Calculated properties

With DFT (r2SCAN), we obtain for a defect pair of Zr-site Sc and O-site Cl (Sc_Zr–Cl_O) in monoclinic zirconium oxide in P2₁/c, No. 14 (charge +2, at a 3-fold site of O, C1 symmetry, atom: the defect's Cl, with 1 O, 1 Sc and 2 Zr as neighbours) an Einstein wavenumber ν̃_E in the stiffest direction with the remaining atoms held fixed of 361 cm⁻¹, a second-highest vibrational wavenumber from the single-atom partial Hessian (all other atoms frozen) of 343 cm⁻¹ and an Einstein wavenumber along the softest principal axis (all other atoms fixed) of 224 cm⁻¹.
With RPBE at r2SCAN's lattice, we obtain for O-site S (S_O) in HZO in Pc, No. 7 (polar orthorhombic phase, Hf and Zr in alternate (001) planes, charge -1, at a 3-fold site of O, C1 symmetry, atom: the defect's S, with 2 Zr, 2 Hf and 5 O as neighbours) an Einstein wavenumber ν̃_E in the stiffest direction with the remaining atoms held fixed of 482 cm⁻¹.
With DFT (r2SCAN), we obtain for a defect pair of Hf-site Y and O-site N (Y_Hf–N_O) in hafnium dioxide in Pca2₁, No. 29 (charge 0, at a 3-fold site of O, C1 symmetry, atom: the defect's N, with 1 O, 3 Hf and 1 Y as neighbours) an Einstein wavenumber ν̃_E in the stiffest direction with the remaining atoms held fixed of 714 cm⁻¹, a second-highest vibrational wavenumber from the single-atom partial Hessian (all other atoms frozen) of 518 cm⁻¹ and an Einstein wavenumber along the softest principal axis (all other atoms fixed) of 426 cm⁻¹.
Calculations on Ga on Al's site next to Si on Al's site in α-Al2O3 in R-3c (charge +1, C1 symmetry, atom: the defect's Si, with 6 O as neighbours) with HSE06 at r2SCAN's lattice yield an Einstein wavenumber ν̃_E in the stiffest direction with the remaining atoms held fixed of 541 cm⁻¹.